Simulation summary

Compound  System  Method  Remark  Result
Li atom dissolved interstitially in amorphous Ni50Ta50  relaxed from the largest voids, mean over sites  PBEsol on r2SCAN geometries  the same calculation in r2SCAN missed its lab check; a learned potential made the glass; single hops understate the barrier to diffusion  lowest barrier for a single hop 1.18 eV
α-cristobalite SiO2(101) surface with 4.9 single silanol groups per nm²  band of the torsion of OH bonded to Si (mixed with the bend of OH bonded to Al; the lower in wavenumber of 2 such; one mode per cell) at the reacting site after the step Al-O-H* + Hf(NMe2)4 → Al-O-Hf(NMe2)3* + HNMe2 (earlier: AlMe3 monomer binds at O-H and loses Me as CH4, then H2O replaces the grafted group's Me with OH, releasing CH4 (twice)), 1.6 nm² cell  r2SCAN+rVV10  not checked against measurements; the product may have lower forms  out-of-plane IR intensity per cell 0.8 km/mol
indium zinc oxide (amorphous, 1 In per 1 Zn)  Zn atom (bonded to 4 O; 2.60 Å from the defect) at an O vacancy with one H 4.2 Å away (charge +1; as H on metal; the missing O was bonded to 3 In and 1 Zn; the metals nearest to the vacant site are In at 2.0 Å, In at 2.3 Å, In at 2.5 Å, Zn at 2.6 Å and Zn at 2.6 Å)  r²SCAN  not checked against measurements; a learned potential made the glass; without the cell's charged background, about 0.2 eV higher per unit of positive charge; with the core hole its sign may differ  initial-state ΔBE(Zn 1s) vs. the Zn mean in the defect-free film 0.02 eV; initial-state Zn 1s core-level binding energy shift relative to the same atom in the defect-free structure -0.15 eV
aqueous Si-Br bond breaking on post-halogen-etch Si (Si(SiH3)3-Br cluster) with HF as the attacking species  1 further explicit water, etchant at 1 mol/L, associative path  DLPNO-CCSD(T)/CBS//B3LYP-D4 plus ωB97M-V/SMD solvation  this method missed its lab check  largest free energy barrier at 25 °C measured from the reactants or any preceding minimum 50.3 kJ mol⁻¹; log10 of the Eyring rate constant per bond (s⁻¹) at 25 °C and 1 M etchant 4.0
amorphous In-Ga-Zn oxide (In:Ga:Zn = 1:4:1)  O vacancy holding one H (charge 0; as H on metal; the missing O was bonded to 2 Ga and 1 Zn; nearest metals Ga at 1.8 Å, Ga at 1.9 Å, Zn at 2.1 Å, Zn at 3.5 Å and In at 3.7 Å)  r²SCAN  not checked against measurements; a learned potential made the glass; it may ionize in a larger cell; this form is never the stable one in HSE06  standard deviation of the full EPR spectrum due to In, Ga and H hyperfine splittings 121.0 mT; root-mean-square width of the entire electron spin resonance spectrum arising from indium, gallium and hydrogen hyperfine interactions (neglecting the nucleus that broadens it most) 51.4 mT; participation ratio P of the spin distribution (~170-atom cell, whole cell = 1) 0.032
interstitially incorporated Zn in H-containing amorphous SiOCN (11% H)  charge +1, Fermi level at mid-gap, mean over cells' lowest sites  r²SCAN  not checked against measurements; the glass is a bond-switching model  formation energy in the Zn-rich limit (bulk Zn reference) 2.25 eV; solution energy with a gas-phase Zn atom as reference 0.78 eV
reaction cyclo[C(CH3)(Si)CHCHCHCH]* → (MeCp)* + Si* on Si-terminated HfSi(210) (axes b < c < a)  -  optB88-vdW//rev-vdW-DF2  not checked against measurements  ΔrE for separately adsorbed species -0.97 eV
A-La2O3  vacancy-Si pair (Vac_O–Si_La), charge +2, spin 1/2, on the O site with 6 La at a mean 2.73 Å, about Cs symmetry, nucleus: O with 1 Si at 1.65 Å and 3 La at 2.65 to 2.84 Å, 5.35 Å from the atom with the most spin, mean of 2 alike  DD-PBE0 on HSE06 geometries  -  ¹⁷O Fermi contact term -6.73 MHz; ¹⁷O anisotropic HFCC A_aniso (A∥ = A_iso + 2A_aniso) -1.27 MHz; quadrupolar coupling constant χ of oxygen-17 -3.09 MHz; spin-up minus spin-down electron count in the atom's Voronoi cell 0.041 electrons
GaN (10-10) slab with every top Ga bonded to one NH2 and every top N to one H, plus 4.1 adsorbed HF per nm²  0.99 nm² cell  RPBE//r2SCAN+rVV10  -  vacuum level shift relative to the unmodified surface, referenced to the electrostatic potential deep in the slab -0.21 eV
polar orthorhombic (Pca21) HfO2 with Al on 3.12% of the cation sites, Y on 3.12% of the cation sites and compensating vacancies on 1.56% of the O sites  stress-free, one quasi-random Hf30AlYO63 cell  r2SCAN+rVV10  -  cell volume per cation 33.31 Å3; mean polar off-site displacement of the anion sublattice from fluorite 0.256 Å
a bilayer of boron phosphide on MoSSe (S-Mo-Se from the bottom) with its upper layer shifted 5/12 of the cell's long diagonal from AbA Ac stacking  sites lettered from the bottom, anions in capitals, strained to a common lattice, AbA Ba is at 1/3  r2SCAN+rVV10  not checked against measurements  energy vs. the AbA Ba stacking 0.44 meV per unit cell; vertical distance between the nearest atomic planes of adjacent layers 3.634 Å; out-of-plane potential difference (top minus bottom, in vacuum) 837.5 mV
bare Pt(111)  ordered monolayer of the thiol C11H25NS (R-SH → RS* + ½ H2, R = 11-aminoundecyl)  rev-vdW-DF2  this kind of calculation missed its lab check  grafting density σ with minimum energy per molecule (σ = 3.75, 4.28 or 5) 3.75 molecules/nm²